DFT results

At the HSE06 level, an O vacancy with added N near the interface of SiO2 on Si0.75Ge0.25(001) strained to Si (0.3 Å into the Si0.75Ge0.25 from interface 1) (remark: one site in one model; a metastable level; this method missed its lab check) shows an E(0/-1) − E<sub>V</sub>, with E<sub>V</sub> of Si<sub>0.75</sub>Ge<sub>0.25</sub> of 0.06 eV.